First-principles data

HISS predicts that interstitial H near the GeO₂/Ge(001) interface (0.8 Å into the amorphous GeO2 from interface 1, bonded to 1 O at charge +1, bonded to 1 O at charge -1) (remark: one site in one model; a metastable level in HSE06; includes a wider rearrangement of the stack; the H stays a proton, with its electrons on the stack's own atoms; the same calculation in HSE06 missed its lab check) has a transition level above valence band of Ge (0/-1) of 0.51 eV.
HISS predicts that O-vacancy defect near the interface between Al₂O₃ and Ge(001) (3.5 Å into the amorphous Al2O3 from interface 1, the upper (001) face of Ge against Al2O3, at a site bonded to 3 Al) (remark: one site in one model; a metastable level in HSE06; the same calculation in HSE06 missed its lab check) has a transition level above valence band of Ge (+1/0) of 0.91 eV.